First-principles data

When wz-AlN with a cation-site Sc concentration of 8.33% (ε = 0% (biaxial), (0001) film, Al44Sc4N48 SQS supercell, collective wurtzite-to-wurtzite inversion via the layered-hexagonal geometry) is calculated with DFT-r2SCAN (remark: not checked against measurements), the ferroelectric switching energy barrier is 385.3 meV per formula unit and the energy of the switched state relative to the initial state, with the dopant sites unchanged is 0.0 meV per formula unit.
We ran DFT-PBEsol on vacancy-compensated In-doped Pca2₁ HfO2, In on 6.25% of cation sites and vacancies on 1.56% of O sites (σ = 0, one Hf30In2O63 SQS supercell, coherent polarization reversal with polar/spacer layer exchange) (remark: not checked against measurements; another path to the same state is lower) and found that its ferroelectric switching energy barrier is 91.8 meV per formula unit.
When polar orthorhombic HfO2 (space group 29) with a cation-site Ce fraction of 6.25% ((111) epitaxial film, biaxial strain of +1%, alloy modelled by one Hf30Ce2O64 SQS, spatially uniform switching where the spacer layers turn polar and the polar layers turn into spacers) is calculated with r2SCAN+rVV10 (remark: not checked against measurements; another path to the same state is lower), the ferroelectric switching energy barrier is 76.9 meV per formula unit.
We ran DFT (LDA) on wz-GaN with a cation-site Dy concentration of 33.3% (zero stress, single Ga32Dy16N48 SQS, homogeneous polarization switching via the nonpolar h-BN-like phase) (remark: not checked against measurements) and found that its ferroelectric switching energy barrier is 246.8 meV per formula unit, its energy of the switched state relative to the initial state, with the dopant sites unchanged is 0.9 meV per formula unit and its half the switched polarization along c is 109.7 μC/cm2.
When vacancy-compensated Mg-doped Pca2₁ Hf0.5Zr0.5O2, Mg on 3.12% of cation sites and vacancies on 1.56% of O sites (uniform cation-plane-crossing switching path through Pbcm (oxygen crosses), (001) film, ε_biax = 0%, one quasirandom Zr16Hf15MgO63 cell) is calculated with r2SCAN+rVV10 (remark: not checked against measurements), the ferroelectric switching energy barrier is 145.9 meV per formula unit, the energy of the switched state relative to the initial state, with the dopant sites unchanged is 0.6 meV per formula unit and the half the switched polarization along c is 66.3 μC/cm2.
We ran r2SCAN+rVV10 on wz-AlN with a cation-site Y concentration of 8.33% (zero external stress, single Al44Y4N48 SQS cell, lowest-lying free (unconstrained) switching path found, 48-f.u. cell) (remark: not checked against measurements) and found that its ferroelectric switching energy barrier is 74.6 meV per formula unit.
We ran DFT-r2SCAN on Al–Ga co-doped polar o-phase ZrO2 (Pca2_1) with Al on 3.12% and Ga on 3.12% of cation sites, compensated by vacancies on 1.56% of O sites (zero external stress, single Zr30AlGaO63 SQS cell, lowest-lying free (unconstrained) switching path found, 32-f.u. cell) (remark: not checked against measurements) and found that its ferroelectric switching energy barrier is 23.0 meV per formula unit.
We ran DFT-r2SCAN on polar Pca2₁ HfO2 with cation-site V and anion-site N fractions of 12.5% and 6.25% respectively (zero stress, one Hf28V4O60N4 SQS supercell, coherent switching path through the t-phase) (remark: not checked against measurements; the tetragonal structure is distorted) and found that its ferroelectric switching energy barrier is 82.5 meV per formula unit, its energy of the switched state relative to the initial state, with the dopant sites unchanged is 39.4 meV per formula unit and its half the switched polarization along c is 35.9 μC/cm2.